Simulation summary

We ran r²SCAN on an O atom (bonded to 1 Ga and 3 Zn; 3.48 Å from the defect) at an O vacancy (charge 0; the missing O was bonded to 2 Ga and 1 Zn; nearest metals Ga at 1.2 Å, Ga at 1.6 Å, Zn at 2.1 Å, Zn at 2.8 Å and Ga at 3.2 Å) in amorphous oxide of Ga and Zn in the atomic ratio 1:1 (remark: such values missed their lab check; a learned potential made the glass) and found that its quadrupole coupling C_Q of ¹⁷O is 3.39 MHz and its field-gradient asymmetry η is 0.48. When O interstitial near the amorphous HfO2/amorphous InGaZnO4 interface (site 5.9 Å into a-InGaZnO4 as measured from interface 2, bonding partners 1 In + 1 O + 1 Zn and 1 Ga + 1 In + 1 Zn in charge states 0 and -2, respectively) is calculated with TASK (remark: one site in one model; shallow levels aren't counted; its depth differs with its charge), the stable charge with the Fermi level at the VBM of amorphous InGaZnO4 is 0.00 e and the stable charge with the Fermi level at the CBM of amorphous InGaZnO4 is -2 e. We ran r²SCAN on Ag on an interfacial Si site (coincidence interface, Si-terminated CoSi2(111) / Ta-terminated WC-type TaN(0001)) (solute at its lowest-energy site, one per 0.86 nm², with TaN strained -2.2% and -2.2% to fit a 7:12 surface-cell match at 10.9° rotation) (remark: an idealized interface, with no sites tried inside the TaN) and found that its shortest Ag-Co distance from the solute is 2.51 Å, its shortest Ag-Si distance from the solute is 2.61 Å, its Bader charge of the Ag solute is -0.17 e and its Voronoi volume of the Ag solute is 15.2 Å³. When the reaction CH3OH* → CH3* + OH* on Ru(0001) precovered with 1.3 hfac per nm² (1.59 nm² cell, hfac: hexafluoroacetylacetonate) is calculated with harmonic transition-state theory on RPBE//rev-vdW-DF2 (remark: the barrier may be too high, as the path starts above the reactants' lowest state), the log10 of the forward rate constant in s⁻¹ (200 °C) is -6.7, the log10 of the forward rate constant in s⁻¹ (300 °C) is -3.0, the log10 of the forward rate constant in s⁻¹ (400 °C) is -0.5, the log10 of the backward rate constant in s⁻¹ (300 °C, per site at unit coverages) is -8.8 and the log10 of the reaction probability per collision from the gas (300 °C, if the layer doesn't block it) is -17.6. We ran HSE on an In vacancy near the interface of HfO2 on In-terminated InAs(001) (0.2 Å into the InAs from interface 2, the lower cation-terminated (001) face of InAs against HfO2, at a site bonded to 2 As + 3 O) (remark: one site in one model; shallow levels aren't counted; includes a wider rearrangement of the stack; the defect moves or rebonds away from this site) and found that its stable charge across the gap of InAs is 1 e. When the reaction Se-Se + HF → Se-F + H-Se of one molecule with one Se-Se bond in amorphous-phase As2Se3 (d(Se–Se) = 2.37 Å for a single typical bond, attacked Se: 1 Se, 1 As, leaving Se: 1 Se, 1 As, 90° to the bond) is calculated with rev-vdW-DF2 on r2SCAN+rVV10 geometries (remark: barely checked against measurements; a learned potential made the glass; other bonds change too; probably about 0.2 eV too low, to judge by coupled cluster on molecules), the transition-state energy (relative to the free gas and the empty glass) is 1.37 eV and the activation barrier (from the molecule's lowest state beside the bond) is 1.68 eV. We ran binary-encounter-Bethe (BEB) theory on Hartree-Fock orbitals with an ωB97M-V threshold on gaseous BH2(tBu) (name: (tert-butyl)borane) (remark: this method missed its lab check) and found that its peak total electron-impact ionization cross section is 13.3 Å². When a Ga atom (neighbours O at 1.77, 1.78 and 1.78 Å; nearest metal Ga at 2.88 Å; 2.45 Å from the defect) at an O vacancy (charge +2; the missing O was bonded to 3 Ga; nearest metals Ga at 2.1 Å, Ga at 2.4 Å, Ga at 2.5 Å, In at 3.2 Å and Ga at 3.3 Å) in amorphous oxide of In and Ga in the atomic ratio 1:2 is calculated with r²SCAN (remark: not checked against measurements; a learned potential made the glass; without the cell's charged background, about 0.2 eV higher per unit of positive charge; with the core hole its sign may differ), the initial-state Ga 1s binding-energy shift (relative to its element's mean in the defect-free film) is 0.91 eV and the initial-state Ga 1s binding-energy shift (relative to the same atom without the defect) is 0.85 eV. We ran PW6B95-D3(BJ)//ωB97X-D3(BJ) on the prereaction complex for the ligand exchange WH3Cl3(g) + AlH3(g) → WH4Cl2(g) + AlH2Cl(g) (multiplicity = 1) (remark: not checked against measurements) and found that its enthalpy at 298 K relative to the separated reactants is -125.8 kJ/mol. When the dissociation of adsorbed SiCl2 into adsorbed SiCl and Cl on the N-covered, Si-terminated Mo3Si(110) surface (14.8 N nm⁻²) (slab area 1.35 × 10⁻¹⁴ cm² per cell) is calculated with optB88-vdW//rev-vdW-DF2 (remark: the same calculation in rev-vdW-DF2 missed its lab check on clean surfaces' barriers; the surface itself rearranges; the layer has a lower arrangement that the search missed; may include a further rebuilding of the surface), the activation barrier from the adsorbed reactant is 0.69 eV. When the Hf–vacancy complex (Hf_{Al}–V_{Al}) in wurtzite aluminum nitride (space group P63mc, hexagonal) (charge +1, spin 3/2, about Cs symmetry, nucleus: N with 3 Al at 1.87 to 1.89 Å, with the most spin, mean of 2 alike) is calculated with r2SCAN on HSE06 geometries (remark: the ground state is unsure), the quadrupole coupling eQVzz/h of ¹⁴N is 5.39 MHz and the net spin on the atom (in its Voronoi cell) is 0.810 electrons. When an O atom (neighbours Zn at 1.92 Å (which has 4 O), Zn at 1.96 Å (4 O), In at 2.05 Å (5 O), In at 2.40 Å (6 O)) in amorphous oxide of In and Zn in the atomic ratio 1:2 (defect-free, melt-quenched sample 7, broadened by 1 eV, energy scale aligned to the experimental peak of ZnO) is calculated with LAK with a full core hole on r2SCAN geometries (remark: such values missed their lab check; a learned potential made the glass), the onset of the O K-edge absorption (where the cross-section reaches 0.25 Mb) is 531.56 eV, the centroid of the O K-edge absorption (over 528 to 548 eV) is 538.94 eV, the peak energy of the O K-edge absorption (1st of 3 peaks) is 534.3 eV, the peak energy of the O K-edge absorption (2nd of 3 peaks) is 537.2 eV and the peak energy of the O K-edge absorption (3rd of 3 peaks) is 546.2 eV.